First-principles data

Within r2SCAN, S on As's site next to a vacancy of As in zinc-blende GaAs (space group F-43m) (net spin 1 μB at charge +1 and 0 μB at charge 0) (remark: one charge is never the lowest (negative U); one vibration describes it poorly; such values missed their lab check) is found to have an effective phonon frequency ħΩ for charge state +1 in the +1/0 configuration coordinate diagram of 8 meV, a Huang-Rhys parameter for charge state 0, from the relaxed geometry of charge state +1 of 31, an effective phonon frequency ħΩ for charge state 0 in the +1/0 configuration coordinate diagram of 9 meV and a photoluminescence linewidth at 0 K for recombination of a conduction-band electron with the defect in charge state +1 of 0.07 eV.

A Zn atom (neighbours O at 1.85, 1.93, 2.03 and 2.15 Å; nearest metal Ga at 2.71 Å; 2.89 Å from the defect) at interstitial H (charge +1; as a hydroxyl; nearest metals In at 2.7 Å, Zn at 2.9 Å, In at 3.0 Å, Zn at 3.0 Å and In at 3.0 Å) in a-In–Ga–Zn–O with cation ratio In:Ga:Zn = 2:2:1 was studied in HSE06 ΔSCF on r²SCAN geometries (remark: not checked against measurements; a learned potential made the glass; includes a lasting rearrangement of the glass; without the cell's charged background, about 0.2 eV higher per unit of positive charge), where its Zn 2p chemical shift in binding energy, referenced to the average of all Zn sites in the defect-free film equals 0.44 eV.